Calculated properties

We ran LAK on O on N's site in a stack of orthorhombic Hf0.5Zr0.5O2 between TiN(111) electrodes with 5.6 more O per nm² (1.1 Å inside the electrode from interface 1, at a site bonded to 6 Ti, 6.3×10¹³ per cm²) (remark: one site in one model; the oxide holds a little charge at the Fermi level; only its sign was checked against measurements) and found that its change in electron barrier height, ΔΦB,n (positive = higher EWF) is 0.00 eV.
When interstitial O in a stack of monoclinic HfO2(001) between Ti3AlC(001) electrodes (2.1 Å from the electrode's outer plane at interface 2, 7.5×10¹³ per cm²) is calculated with PBEsol (remark: one site in one model; includes a wider rearrangement of the stack; the oxide holds a little charge at the Fermi level; only its sign was checked against measurements), the change in electron barrier height, ΔΦB,n (positive = higher EWF) is 0.08 eV.
When an extra O atom at an interstitial site in an m-ZrO₂(010) stack between TiN(001) electrodes that already holds 5.5 more O per nm² (2.4 Å inside the electrode from interface 1, 9.2×10¹³ per cm²) is calculated with PBEsol (remark: one site in one model; the defect moves or rebonds away from this site; only its sign was checked against measurements), the change in electron barrier height, ΔΦB,n (positive = higher EWF) is -0.03 eV.
We ran LAK on O interstitial in a stack of amorphous Ta₂O₅ between two TiN(001) electrodes (1.9 Å from the electrode's outer plane at interface 1, 8.6×10¹³ per cm²) (remark: one site in one model; the defect moves or rebonds away from this site; another form of the defect shifts it differently; the oxide holds a little charge at the Fermi level; only its sign was checked against measurements) and found that its change in electron barrier height, ΔΦB,n (positive = higher EWF) is 0.07 eV.
We ran PBEsol on H_i in an m-HfO₂(001) stack with TiN(111) electrodes on both sides (0.9 Å from the electrode's outer plane at interface 1, 6.3×10¹³ per cm²) (remark: one site in one model; the oxide holds a little charge at the Fermi level; only its sign was checked against measurements) and found that its change in electron barrier height, ΔΦB,n (positive = higher EWF) is -0.01 eV.
We ran PBEsol on Al on W's site in a stack of monoclinic HfO2(010) between W(110) electrodes with 5.6 more O per nm² (in the electrode's outer plane at interface 1, at a site bonded to 1 O + 10 W, 9.4×10¹³ per cm²) (remark: one site in one model; only its sign was checked against measurements) and found that its change in electron barrier height, ΔΦB,n (positive = higher EWF) is -0.01 eV.
When N on O's site in a stack of monoclinic HfO2(001) between TaN(001) electrodes (2.1 Å from the electrode's outer plane at interface 1, at a site bonded to 2 Hf + 1 Ta, 7.5×10¹³ per cm²) is calculated with HSE06 (remark: one site in one model; includes a wider rearrangement of the stack; only its sign was checked against measurements), the change in electron barrier height, ΔΦB,n (positive = higher EWF) is -0.33 eV.
When F on O's site in a stack of orthorhombic Hf0.5Zr0.5O2 between W(001) electrodes with 6.0 more O per nm² (2.4 Å from the electrode's outer plane at interface 1, at a site bonded to 1 W + 2 Zr, 7.5×10¹³ per cm²) is calculated with HSE06 (remark: one site in one model; only its sign was checked against measurements), the change in electron barrier height, ΔΦB,n (positive = higher EWF) is -0.10 eV.
We ran r2SCAN on the O vacancy in Mo(110)/a-Al₂O₃/Mo(110) with Δn_O = +6.2 nm⁻² (1.2 Å from the electrode's outer plane at interface 2, at a site bonded to 1 Al + 3 Mo, 8.9×10¹³ per cm²) (remark: one site in one model; only its sign was checked against measurements) and found that its change in electron barrier height, ΔΦB,n (positive = higher EWF) is -0.06 eV.
We ran PBEsol on an O vacancy in a stack of amorphous ZrO2 between Pt(111) electrodes (2.1 Å from the electrode's outer plane at interface 1, at a site bonded to 1 Pt + 3 Zr, 9.9×10¹³ per cm²) (remark: one site in one model; includes a wider rearrangement of the stack; only its sign was checked against measurements) and found that its change in electron barrier height, ΔΦB,n (positive = higher EWF) is -0.25 eV.
When a Ru vacancy in a stack of amorphous SiO2 between Ru(0001) electrodes with 1.1 more O per nm² (4.2 Å inside the electrode from interface 1, at a site bonded to 12 Ru, 10.5×10¹³ per cm²) is calculated with HSE06 (remark: one site in one model; run without spin; only its sign was checked against measurements), the change in electron barrier height, ΔΦB,n (positive = higher EWF) is -0.02 eV.
When a Ru vacancy in a stack of amorphous HfO2 between Ru(0001) electrodes (in the electrode's outer plane at interface 1, at a site bonded to 1 Hf + 9 Ru, 10.5×10¹³ per cm²) is calculated with HSE06 (remark: one site in one model; run without spin; only its sign was checked against measurements), the change in electron barrier height, ΔΦB,n (positive = higher EWF) is -0.11 eV.